Simulation summary

* α-cristobalite SiO2(101) with 4.9 single silanols per nm², reaction O-Mn(iPr-amd)* + N2H4 → O-Mn(NHNH2)* + HiPr-amd (co-reactant's ligand exchange; following O-H* + Mn(iPr-amd)2 → O-Mn(iPr-amd)* + HiPr-amd; the grafted Mn is bonded to one O and one OH of the surface; iPr-amd = N,N'-diisopropylacetamidinato), 1.63 nm² cell: transition-state theory on RPBE//r2SCAN+rVV10 (remark: r2SCAN+rVV10 missed its lab check on barriers; a barrierless path may exist; a lower path may exist; the products lie above the transition state) lg(r/s⁻¹) per free surface site, gas → TS, 1 Torr, 200 °C 2.4, lg(r/s⁻¹) per free surface site, gas → TS, 1 Torr, 300 °C 2.1, lg(r/s⁻¹) per free surface site, gas → TS, 1 Torr, 400 °C 1.9, log k (base 10, s⁻¹) referenced to the adsorbed state, T = 100 °C 8.6, log k (base 10, s⁻¹) referenced to the adsorbed state, T = 200 °C 9.5, log k (base 10, s⁻¹) referenced to the adsorbed state, T = 300 °C 10.0